[rev-vdW-DF2//r²SCAN+rVV10] β-phase Si3N4(0001) with mixed surface termination, 6.0 NH2 plus 6.0 NH per nm², etch step (*N)SiF3 + H2O(g) + H2O(g) → *NH + H2O(g) + SiF3(OH)(g) (H2O breaking the last Si-N back bond, with a second H2O as the proton's relay; once the site has reacted with 2 HF; the site also has a dative bond), 1.50 nm² slab cell (remark: not checked against measurements; the reference surface relaxed to a lower form): coadsorption energy of the two molecules before reaction (negative = bound) = -1.07 eV
[HSE06-D3(BJ)//r²SCAN+rVV10] α-cristobalite SiO2(101) with 4.9 Q3 silanols per nm², etch step (*O)3Si(OH) + HF(g) + H2O(g) → (*O)2SiF(OH) + *OH + H2O(g) (HF breaking the Si-O back bond, with H2O as the proton's relay), 1.63 nm² slab cell (remark: not checked against measurements): coadsorption energy of the two molecules before reaction (negative = bound) = -1.28 eV, ΔEr from isolated reactants to desorbed products = 0.06 eV, minimum ΔE_rxn over the sites sampled (separated reactants → separated products) = -0.38 eV, reaction energy to the adsorbed products, referenced to the separated reactants, excluding desorption = -0.42 eV
[RPBE//r²SCAN+rVV10] Si(100)-(2×1) surface with one NH2 and one H per dimer (all NH2 on the same side of the dimer row), etch step (*Si)2(*SiH)Si(NH2) + H2O(g) + H2O(g) → (*Si)(*SiH)Si(NH2)(OH) + *SiH + H2O(g) (H2O breaking the Si-Si back bond, with a second H2O as the proton's relay), A_cell = 1.18 nm² (remark: not checked against measurements): coadsorption energy E_coads of both reactant molecules (negative = bound) = -0.30 eV, relative energy of the separated products (separated reactants = 0) = 0.29 eV, net energy change from separated reactants to separated products at the best site located = 0.15 eV, E(adsorbed products) − E(separated reactants) = 0.21 eV, desorption energy of the gas-phase product = 0.08 eV
[rev-vdW-DF2//r²SCAN+rVV10] (NH2 + H)/AlN(10-10) (1 NH2 per top Al site, 1 H per top N site), etch step *Al + *NH2 + HF(g) + H2O(g) → *Al-F + H2O(g) + NH3(g) (HF turning NH2 into NH3, with H2O as the proton's relay), A_cell = 0.93 nm² (remark: not checked against measurements): coadsorption energy E_coads of both reactant molecules (negative = bound) = -1.41 eV, relative energy of the separated products (separated reactants = 0) = -1.37 eV, E(adsorbed products) − E(separated reactants) = -1.42 eV, E(both gaseous products desorbed) − E(both adsorbed) = 0.05 eV